DFT results

At the PBEsol level, RbLiSnCl₆ (112̄0) in P312, trigonal (13.0 Å thick film) shows an ionization energy of 6.5 eV.
At the r²SCAN level, a two-dimensional (2D) nanosheet of PdSnSe₄ in C2/m, monoclinic (2-layer stack) shows an ionization energy of 5.9 eV.
At the rev-vdW-DF2 level, LiAuH₂ (112̄0) in R3̄m, rhombohedral (4.7 Å thick film) shows an ionization energy of 5.3 eV.
According to r²SCAN, the (001) surface of RbBeF3 in P212121 (18.8 Å film) has an ionization energy of 7.8 eV.
According to PBEsol, ordered Sc₂S₂.₅Se₀.₅ (0 1 0) in C2/m, monoclinic (3.7 Å thick film) has an ionization energy of 6.0 eV.
At the PBEsol level, Na₂PdH₆ (1 1 1) in Fm3̄m, cubic (12.5 Å thick film) shows an ionization energy of 5.6 eV.
According to rVV10, a sheet of SbSeCl in R-3m (1 layer) (remark: doubtful) has an ionization energy of 6.9 eV.
At the PBEsol level, Rb₂Cd₂SSe₂ (1 1 0) in C2/m, monoclinic (12.2 Å thick film) shows an ionization energy of 4.1 eV.